compound; space group; functional; formation enthalpy [eV/atom]
InGa3P2Sb2; #115; AM05; -0.2